Calculated properties

* perovskite (SrTiO<sub>3</sub>)_8 containing 1 Sr-site Na and 1 Ti-site Ta, solid solution modeled by a single SQS, zero applied stress, Cm space group, a ≤ b ≤ c in pseudocubic notation: LDA (remark: not checked against measurements; the cell is polar, so this may be a frozen ferroelectric's response; its symmetry isn't settled; omits the quantum motion that keeps real SrTiO3 non-polar; includes local shifts around the defects) P<sub>ion</sub> (formal charges) 10.3 μC cm⁻²
* amorphous InZnO_x (In/Zn = 5/1), In atom (bonded to 5 O; 3.15 Å from the defect) at interstitial H (charge -1; as H on metal; nearest metals Zn at 1.7 Å, In at 1.9 Å, In at 2.3 Å, In at 3.1 Å and In at 3.4 Å): r2SCAN (remark: not checked against measurements; a learned potential made the glass; usually not the lowest form at this charge; without the cell's charged background, about 0.2 eV higher per unit of positive charge; with the core hole its sign may differ) initial-state chemical shift of the In 1s binding energy from its mean in the defect-free film 0.20 eV, initial-state ΔBE(In 1s) vs. the same atom without the defect -0.13 eV